| compound | symmetry | system | functional | remark | result |
|---|---|---|---|---|---|
| calcium manganese fluoride CaMnF6 | C2/m, #12 | - | DFT (PBEsol) | - | volume 15.4 Å³ per atom |
| Cu2Zn3 | Fdd2 | (100) surface, 6.5 Å film | DFT (r2SCAN) | doubtful: the cells may differ in a second way, such as a distortion that only some of them made, so their differences needn't come from the stated change | mean distance to the nearest neighbour 2.444 Å; distance between the film's outermost nuclei 4.687 Å; shortest distance between two atoms 2.421 Å |
| La6AgGa intermetallic | I4/mmm, #139 | (1 0 0) slab, 13.3-Å-thick slab | PET-OMat-S (machine-learned potential) | - | surface energy 0.57 J/m² |
| Nb6MoCr intermetallic | I4/mmm, #139 | Cr-site Mn, 1 out of 4 | vdW-DF2 | doubtful: it includes the strain energy of another functional's geometry | substitution energy -0.41 eV |